At the DFT (PBEsol) level, ordered Ga0.2Al0.8P (I-4, #82) shows an incompressibility of 87 GPa.
According to DFT (PBE), the (11-20) surface of AgIn (P3m1, #156) (6.5 Å film) has a calculated energy band gap of 0.00 eV.
At the RPBE level, a neutral missing C atom (VC) (site 4 of 4) in Si8C5Ge3 (P-4, #81) (32-atom cell, from the pure elements) (remark: doubtful: it includes the strain energy of another functional's geometry) shows an E_form of 2.40 eV.
According to DFT (PBE), pyrite-type SiAs2 has a D(E) averaged from about 0.4 eV below to about 0.4 eV above EF of 0.230 states/eV per atom.